DFT results

Formula, Symmetry, System, Theory, Remark, Result, observed
TiO2, P3221, +0.75% biaxial strain in the (0001) plane, mBJ, doubtful, hole mass (harmonic mean over directions) 2.371 m_e, "unstrained TiO2 (anatase, I41/amd): hole mass = 0.8 m_e"
GaInSc2O6, R3, "under uniaxial strain of +2.4% in the [11-20] direction, other dimensions fixed", PBEsol, doubtful, hole mass (harmonic mean over directions) 1.443 m_e; energy relative to the unstrained cell 5.854 meV/atom, -
ZnMg3Si2O8, R-3m, -, mBJ, doubtful, hole mass (harmonic mean over directions) 1.686 m_e, -
ZnSb2TiS6, R3, -, PBEsol, -, hole mass (harmonic mean over directions) 0.569 m_e, -
Al3NPAs, Imm2, -, PBEsol, doubtful, hole mass (harmonic mean over directions) 0.315 m_e, -
Sr3CaO8, R-3, -, LDA, -, hole mass (harmonic mean over directions) 1.363 m_e, -
TiRuTe, F-43m, -, rSCAN, -, hole mass (harmonic mean over directions) 0.569 m_e, -
CuCsO2, Cmcm, -, PBE, doubtful, hole mass (harmonic mean over directions) 3.744 m_e, -
4H-zinc sulfide, P63mc, "(0001)-plane biaxial strain: +1.5%, cell clamped out of plane", LDA, -, "hole mass (harmonic mean over directions) 0.368 m_e; energy relative to the unstrained cell 5.266 meV/atom; mean in-plane stress, positive in tension 2.902 GPa", "unstrained ZnS (phase not stated): hole mass = 0.58 m_e (300 K, zincblende and wurtzite not distinguished)"
barium metaplumbate, Imma, -0.5% [100] uniaxial strain, GLLB-SC, doubtful, hole mass (harmonic mean over directions) 0.672 m_e, -
SiO2, Imma, -0.8% biaxial strain in the (100) plane, revPBE+D3(BJ), doubtful, hole mass (harmonic mean over directions) 1.937 m_e, -
scandium(III) telluride, -, "two-dimensional (2D) nanosheet, +2% uniaxial strain along the shortest lattice vector, other dimensions fixed", PBE, -, "hole mass (harmonic mean over directions) 0.178 m_e; energy relative to the unstrained cell 2.240 meV/atom; uniaxial stress, positive in tension 1.235 N/m", -